{"compound": "Sc6SbSe5", "space_group": "C2/m", "method": "r²SCAN+rVV10", "elongation of the equilibrium crystal habit": 1, "flatness of the equilibrium crystal habit": 1.096, "surface energy weighted by Wulff facet area fractions [J/m^2]": 0.66, "formation energy of a 5 nm nanoparticle [eV/atom]": -1.580, "sphericity Ψ of the equilibrium particle shape": 0.81}